With r²SCAN molecular dynamics, we obtain for the recoil ejection of Al from the surface of bare alpha-Al₂O₃(0001) (outermost Al held by 3 Al-O bonds to the surface, knocked at 50° to the outward normal with a random open azimuth, 24.06 eV recoil, single trajectory, 1.37 nm² slab cell, 0 K) an E_kin,⊥ of the Al atom at 57.26 fs of 2.10 eV and an E_kin,⊥ of the Al atom at 70.93 fs of 1.71 eV.